Simulation summary

Crystal; System; Method; Remark; Result
oxygen vacancy near the a-SiO2/a-InGaZnO4 interface; 2.2 Å into the amorphous InGaZnO4 from interface 1, total charge +2, reaction: H in the O vacancy + H on a nearby anion → the vacancy + H2; HSE06 + transition-state theory with a kT/h prefactor; "one path at one site in one model; not checked against measurements"; "log10 kf (kf in s⁻¹, ZPE-corrected) at 125 °C 0.8; log10 kf (kf in s⁻¹, ZPE-corrected) at 400 °C 6.0; zero-point-corrected log10 of the reverse reaction rate in s⁻¹ at 125 °C 7.9; zero-point-corrected log10 of the reverse reaction rate in s⁻¹ at 400 °C 10.2"
an O vacancy near the interface of amorphous HfO2 on monolayer WS2; 3.2 Å into the amorphous HfO2 from interface 1, total charge +1, reaction: H in the O vacancy → the vacancy + H on a nearby anion; HISS + transition-state theory with a kT/h prefactor; "one path at one site in one model; not checked against measurements"; "log10 kf (kf in s⁻¹, ZPE-corrected) at 125 °C -19.9; log10 kf (kf in s⁻¹, ZPE-corrected) at 400 °C -6.3"